Simulation summary

gas-phase dissociation Ta(NtBu)Br → Ta(NtBu) + Br by CCSD(T)//ωB97X-D3(BJ) (remark: not checked against measurements; includes a large, rough spin-orbit shift; a ground state's spin is unsure) -> bond dissociation energy at 0 K 3.77 eV
the gas-phase dissociation Te(NEtMe)2 → Te(NEtMe) + NEtMe by ωB97M-V//ωB97X-D3(BJ) (remark: not checked against measurements) -> bond dissociation energy at 0 K 1.70 eV
HfCl4(C2H4) → HfCl4 + C2H4 (gas phase) by CCSD(T)//ωB97X-D3(BJ) (remark: not checked against measurements) -> bond dissociation energy at 0 K 0.17 eV
gas-phase dissociation Se(NH2)(NEt2) → Se(NH2) + NEt2 by B2GP-PLYP-D3(BJ)//ωB97X-D3(BJ) (remark: not checked against measurements) -> bond dissociation energy at 0 K 1.92 eV
gas-phase dissociation Mn(OH)(hfac) → Mn(hfac) + OH, hfac: hexafluoroacetylacetonato by B2GP-PLYP-D3(BJ)//ωB97X-D3(BJ) (remark: not checked against measurements) -> bond dissociation energy at 0 K 4.30 eV
gas-phase dissociation GaMe3(SMe2) → GaMe3 + Me2S by CCSD(T)//ωB97X-D3(BJ) (remark: not checked against measurements) -> bond dissociation energy at 0 K 0.58 eV
gas-phase dissociation Cu(OH)(iPr-amd) → Cu(OH) + iPr-amd, iPr-amd: N,N'-diisopropylacetamidinato by PBE0-D3(BJ)//ωB97X-D3(BJ) (remark: not checked against measurements) -> bond dissociation energy at 0 K 2.90 eV
gas-phase dissociation Sc(NHMe)3 → Sc(NHMe)2 + NHMe by r2SCAN-D4//ωB97X-D3(BJ) (remark: not checked against measurements) -> bond dissociation energy at 0 K 3.80 eV